DFT results

Task: estimate the HSEsol result for the CdCu2SiSe3Te(010) surface in No. 8 (d_slab = 4.1 Å).
Answer: calculated band gap 2.28 eV

Task: estimate the DFT-PBEsol result for a neutral Na vacancy (site 1 of 2) in Na2PbCdCl6 in R3 (30-atom cell).
Answer: calculated widest gap near the Fermi level 3.095 eV and calculated gap between filled and empty levels 0.000 eV

Q: What does DD-r2SCANH give for a Re atom occupying a Cd lattice site in CdAs2 in No. 98 (substitution level 1/8) (remark: doubtful: a hybrid seldom loses a moment, so this one has probably kept a false state from its start)?
A: The calculated widest gap near the Fermi level is 0.473 eV, the calculated gap between filled and empty levels is 0.000 eV, the net spin moment of the cell is 0.000 μB and the largest spin moment on one atom is 0.000 μB.
As measured, undoped CdAs2 (I4122) has a band gap of 1.0 eV (approximate value, crystalline).

Q: What does MS-B86bl give for Zn2TiHf in No. 225?
A: The density of states within about 0.4 eV of the Fermi level is 0.576 states/eV per atom.

Q: What does DFT-PBEsol give for a neutral Pd-on-Ag antisite in Ag3Pd in No. 194 (cell size N_atoms = 24) (remark: doubtful)?
A: The density of states within about 0.4 eV of the Fermi level is 0.332 states/eV per atom.

Task: estimate the rVV10 result for Au substituting for Ta (site 1 of 2) in 6R-TaS2 in R3m (1 in 8).
Answer: substitution energy 4.30 eV

Task: estimate the DFT-r2SCAN result for Sn substituting for Mg in MgAg4Al2 in R-3m (1 in 4).
Answer: substitution energy 1.52 eV

Q: What does PET-OMAD-S (machine-learned potential) give for AuPd2Sr2Ba2 in No. 160?
A: The formation energy is -0.45 eV per atom.